Calculated properties

compound & symmetry & case & functional & remark & log10 of the equilibrium pairing constant (the pairs' concentration over the product of the lone atoms', all per host atom, in dilute solution at 100 °C) & log10 of the equilibrium pairing constant (the pairs' concentration over the product of the lone atoms', all per host atom, in dilute solution at 400 °C) \\
\hline
molybdenum & Im-3m, no. 229 & Cl_Mo-H_i pair, 108-atom host supercell & RPBE on rescaled r2SCAN geometries & not checked against measurements; only an order of magnitude, with no vibrational entropy & 7.4 & 4.0 \\